Computed values

r2SCAN meta-GGA gives C3Ga2Mo5 (R-3m, #166) an enthalpy of formation of -0.10 eV per atom.
HSE06 hybrid DFT predicts that BaCe4Y4 (I4/mmm) has an enthalpy of formation of 0.22 eV per atom.
PET-MAD-S 1.6 (machine-learned potential) predicts that Cd2LaRh (Cmcm) has an enthalpy of formation of -0.55 eV per atom.
DFT (PBEsol) predicts that Al4MgO8Zn (Amm2, #38) has an enthalpy of formation of -2.79 eV per atom.
AM05 gives AuNi2Zn (I4/mmm, #139) (remark: doubtful: it includes the strain energy of another functional's geometry) an enthalpy of formation of -0.09 eV per atom.
r2SCAN meta-GGA gives MgPb4Se3Te2 (R-3m, #166) an enthalpy of formation of -0.71 eV per atom.
PET-OMAD-S (machine-learned potential) gives C3NbTa5 (P31m, #157) an enthalpy of formation of -0.64 eV per atom.
HSE06 hybrid DFT predicts that SnTe3Zn2 (P-3m1, #164) has an enthalpy of formation of -0.28 eV per atom.
DFT (PBEsol) predicts that As2In6PSb3 (P1, #1) (remark: doubtful: it relaxed to a cell whose proportions differ from the given one's by over 8%) has an enthalpy of formation of -0.10 eV per atom.
HSE06 hybrid DFT predicts that BaCrO6P (P312, #149) (remark: doubtful: it includes the strain energy of another functional's geometry) has an enthalpy of formation of -2.19 eV per atom.
DFT (PBEsol) predicts that Ag3AuTi3 (Cmcm, #63) (Cmcm order with 44% unlike pairs) has an enthalpy of formation of -0.16 eV per atom.
WC predicts that CFSr (C2/m, #12) has an enthalpy of formation of -2.08 eV per atom.
optB86b-vdW predicts that GeMo3Nb3Pb (R3, #146) has an enthalpy of formation of -0.02 eV per atom.
DFT-LDA gives ZrW2SeS5 (Cm) (remark: doubtful: it includes the strain energy of another functional's geometry) an enthalpy of formation of -0.94 eV per atom.
DFT (PBEsol) gives ordered Mg0.2Cd0.8O (I4/m, #87) an enthalpy of formation of -1.39 eV per atom.
r²SCAN+D3(BJ) gives AlBiF6 (R-3, #148) (remark: doubtful: it includes the strain energy of another functional's geometry) an enthalpy of formation of -3.16 eV per atom.